First-principles data

| crystal | system | functional | remark | result |
|---|---|---|---|---|
| a-SiO2 with OH coverage of 4.1 nm⁻² | C atom (in C4H10OSi; bonded to 3 H and C) of the adsorbed product of the step O-H* + O-Si(nPr)(OMe)2* → (O)2Si(nPr)(OMe)* + MeOH (earlier: Si(nPr)(OMe)3 binds at O-H and loses OMe as MeOH), coverage 0.69 per nm² | r2SCAN+rVV10 | one small patch, and a learned potential made the glass; the surface is metastable, as it has a lower form; the product may have lower forms | C–H bond length 1.09 angstrom; length of the C–C bond 1.52 angstrom; Δz above the uppermost heavy atom of the adsorbate-free surface 4.3 angstrom |
| a-InGaZnO4 with OH coverage of 6.9 nm⁻² | C atom (in C4H10Al; bonded to 2 H, C and Al; C-C 1.54 Å, C-Al 2.01 Å) of reacted AlEt3 (split into C4H10Al (on O) and C2H5 (on Ga)), coverage 0.86 per nm² | r2SCAN+rVV10 | one small patch, and a learned potential made the glass; the surface is metastable, as it has a lower form; other products may be lower | C–H bond length 1.10 angstrom; Δz above the uppermost heavy atom of the adsorbate-free surface -0.9 angstrom |
| pristine Ir(111) | C atom (in C6H14NSi; bonded to 3 H and C; one of 4 alike) of reacted SiH3(NiPr2) (split into C6H14NSi (on Ir) and 3 × H (on Ir)), coverage 0.98 per nm² | r2SCAN+rVV10 | other products may be lower | C–H bond length 1.09 angstrom; length of the C–C bond 1.53 angstrom; Δz above the uppermost heavy atom of the adsorbate-free surface 4.3 angstrom |
| H/4H-SiC(0001) (1 ML, atop Si) | C atom (in CHF2; bonded to H and 2 F, and to Si of the surface) of reacted CF2 (turned into CHF2 (with H from the slab, on Si)), coverage 1.02 per nm² | r2SCAN+rVV10 | other products may be lower | C–H bond length 1.10 angstrom; C–F bond length 1.38 angstrom; distance from adsorbate C to the bonded surface Si atom 1.94 angstrom; Δz above the uppermost heavy atom of the adsorbate-free surface 2.0 angstrom |
| pristine Ru(0001) | C atom (bonded to H, 2 C and Ru; one of 5 alike) of intact adsorbed Ru(EtCp)2, coverage 0.99 per nm² | r2SCAN+rVV10 | at best metastable, as a reacted form is lower | C–H bond length 1.08 angstrom; length of the C–C bond 1.43 angstrom; C–Ru bond length 2.17 angstrom; Δz above the uppermost heavy atom of the adsorbate-free surface 5.7 angstrom |
| NH2/NH-terminated β-Si3N4(0001) with 6.0 NH2 nm⁻² and 6.0 NH nm⁻² | C atom (in C13H17HfO; bonded to 3 H and C; one of 2 alike) of the adsorbed product of the step N-H* + Hf(MeCp)2Me(OMe) → N-Hf(MeCp)2(OMe)* + CH4, coverage 0.67 per nm² | r2SCAN+rVV10 | the product may have lower forms | C–H bond length 1.09 angstrom; length of the C–C bond 1.49 angstrom; Δz above the uppermost heavy atom of the adsorbate-free surface 4.0 angstrom |
| hydroxylated m-HfO2(-111) with terminal and bridging OH coverages of 2.3 and 2.3 nm⁻² | C atom (in C12H15HfO; bonded to 3 H and C; one of 2 alike) of the adsorbed product of the step O-Hf(MeCp)2(OMe)* + H2O → O-Hf(MeCp)2(OH)* + MeOH (earlier: Hf(MeCp)2Me(OMe) binds at O-H and loses Me as CH4), coverage 0.76 per nm² | r2SCAN+rVV10 | the product may have lower forms | C–H bond length 1.09 angstrom; length of the C–C bond 1.49 angstrom; Δz above the uppermost heavy atom of the adsorbate-free surface 2.9 angstrom |
| bare, unpassivated (100) TiN | C atom (bonded to 2 H, C and S) of intact adsorbed HexSH, coverage 0.86 per nm² | r2SCAN+rVV10 | - | C–H bond length 1.09 angstrom; length of the C–C bond 1.52 angstrom; C–S bond length 1.83 angstrom; Δz above the uppermost heavy atom of the adsorbate-free surface 3.2 angstrom |
| bare RuAl(110) | C atom (in C3H9OSi; bonded to 3 H and Si; one of 3 alike) of reacted SiMe3(OMe) (split into C3H9OSi (on Al and Ru) and CH3 (on Al and Ru)), coverage 1.00 per nm² | r2SCAN+rVV10 | other products may be lower | C–H bond length 1.09 angstrom; C–Si bond length 1.86 angstrom; Δz above the uppermost heavy atom of the adsorbate-free surface 3.5 angstrom |
| pristine Cu(111) | C atom (in CH3; bonded to 3 H, and to 3 Cu of the surface) of reacted ZnMe2 (split into CH3Zn (on Cu) and CH3 (on Cu)), coverage 1.14 per nm² | r2SCAN+rVV10 | other products may be lower | C–H bond length 1.10 angstrom; shortest adsorbate–surface C–Cu distance 2.19 angstrom; maximum C–Cu bond distance to the substrate 2.21 angstrom; Δz above the uppermost heavy atom of the adsorbate-free surface 1.7 angstrom |
| a-Al2O3 with OH coverage of 7.2 nm⁻² | C atom (in CHO2; bonded to H and 2 O) of reacted HCOOH (split into CHO2 (on Al) and H (on O)), coverage 0.90 per nm² | r2SCAN+rVV10 | one small patch, and a learned potential made the glass; the surface is metastable, as it has a lower form; other products may be lower | C–H bond length 1.10 angstrom; shortest C-O bond distance 1.24 angstrom; longest C–O bond 1.27 angstrom; Δz above the uppermost heavy atom of the adsorbate-free surface 1.1 angstrom |
| gaseous di-sec-butylamine (HNsBu2) | C atom (bonded to 3 H and C; the highest in binding energy of 3 such), isolated molecule | r2SCAN+rVV10 | - | C–H bond length 1.09 angstrom; length of the C–C bond 1.52 angstrom |